DFT results

clean (-111)-oriented monoclinic ZrO2 surface, surface O atom (bonded to 2 Zr, and to C of the adsorbate; 0.1 Å above the adsorbate-free surface's top heavy atom) beside intact adsorbed CoCp(CO)2, coverage 0.75 per nm² by r2SCAN ΔSCF on r2SCAN+rVV10 geometries (remark: its lab check passed, but had no case like this; less sure, as electrons probably drifted into a level that the hole pulls down) -> BE(O 1s) relative to E_vac of the surface prior to adsorption (single-line experimental calibration) 536.37 eV, E_B(O 1s) − E_B(substrate O 1s) 1.22 eV, ΔBE_final(O 1s) vs. substrate peak 0.51 eV
bare Si(111) reconstructed 2×2 with adatoms and rest atoms, O atom (in CO; bonded to C) of reacted CO (inserted into a surface Si-Si bond), coverage 0.65 per nm² by r2SCAN ΔSCF on r2SCAN+rVV10 geometries (remark: the real surface's full reconstruction is left out; other products may be lower; less sure, as electrons probably drifted into a level that the hole pulls down) -> BE(O 1s) relative to E_vac of the surface prior to adsorption (single-line experimental calibration) 535.87 eV
α-cristobalite SiO2(101) surface with 4.9 single silanol groups per nm², surface O atom (bonded to Si, and to Mo of the adsorbate; 0.4 Å below the adsorbate-free surface's top heavy atom) beside the adsorbed product of the step O-Mo(NMe2)3* + H2O → O-Mo(NMe2)2(OH)* + HNMe2 (earlier: Mo(NMe2)4 binds at O-H and loses NMe2 as HNMe2), coverage 0.61 per nm² by PBEsol ΔSCF on r2SCAN+rVV10 geometries (remark: its lab check passed, but had no case like this; not fully relaxed in its magnetic state; the product may have lower forms) -> BE(O 1s) relative to E_vac of the surface prior to adsorption (single-line experimental calibration) 536.68 eV, E_B(O 1s) − E_B(substrate O 1s) -1.26 eV
hydroxylated MgO(111), with 13.1 bridging OH per nm², surface O atom (bonded to H, and to C of the adsorbate; donating an H bond to F; 2.4 Å above the adsorbate-free surface's top heavy atom) beside reacted CF2 (split into CHFO (with OH from the slab, with no bond to the surface) and F (on Mg)), coverage 1.09 per nm² by PBEsol ΔSCF on r2SCAN+rVV10 geometries (remark: its lab check passed, but had no case like this; other products may be lower; less sure, as electrons probably drifted into a level that the hole pulls down) -> BE(O 1s) relative to E_vac of the surface prior to adsorption (single-line experimental calibration) 537.79 eV, E_B(O 1s) − E_B(substrate O 1s) 5.43 eV